DFT results

With DFT-r2SCAN, we obtain for In5AgZr2 (Pbam, #55) a number of 4d electrons per zirconium atom in filled states of 3.3, a centroid of the occupied Zr 4d PDOS (EF = 0) of -2.09 eV, a number of 4d electrons per silver atom in filled states of 9.7, a centroid of the occupied Ag 4d PDOS (EF = 0) of -5.40 eV, a number of 5s electrons per indium atom in filled states of 1.1 and a centroid of the occupied In 5s PDOS (EF = 0) of -6.19 eV.